At the DFT-r2SCAN level, the (10-10) surface of Ti5Co (space group P63/mmc) (14.1 Å film) shows a mean distance to the nearest neighbour of 2.472 Å, a distance between the film's outermost nuclei of 12.83 Å and a shortest distance between two atoms of 2.362 Å.